Computed values

| crystal | case | method | remark | oxygen-17 quadrupolar coupling C_Q [MHz] |
|---|---|---|---|---|
| amorphous InGaZnO4 | O atom (bonded to 2 In, 1 Ga and 1 Zn; 3.44 Å from the defect) at an O vacancy holding one H (charge -1; as H on metal; the missing O was bonded to 3 In and 1 Ga; nearest metals Ga at 1.5 Å, Zn at 1.9 Å, Ga at 2.2 Å, Zn at 3.2 Å and Ga at 3.3 Å) | LAK on r²SCAN geometries | such values missed their lab check; a learned potential made the glass; metals trap two of the electrons, and in HSE06 such forms are almost never as stable as charge +1 | 1.88 |